We ran optB86b-vdW on MgBe2S3 (Cc, no. 9) and found that its E_f is -1.30 eV atom⁻¹. We ran HSE06 on ZrNbAl (P6_3/mmc, no. 194) and found that its E_f is -0.38 eV atom⁻¹. When Mg4SSe3 (Pm-3m) (at 9 GPa) is calculated with LDA, the cell volume per atom is 17.1 Å³ per atom. We ran PET-OMat-S (machine-learned potential) on BaMn2P2 (P-3m1, no. 164) (remark: without LO-TO splitting) and found that its ω_max(Γ) is 389 cm⁻¹.